Calculated properties

Within r²SCAN+rVV10, ZnInO(BO3) (Pnma) is found to have a calculated band gap of 2.6 eV.
A dilute Zn dopant in Hf4NbC4N (Cm) was studied in DFT-PBEsol, where its heat of solution of Zn on Nb's site equals 3.05 eV, its heat of solution of Zn on Nb's site at saturation equals 3.05 eV and its change of volume by one atom of Zn on Nb's site equals 1.6 Å³.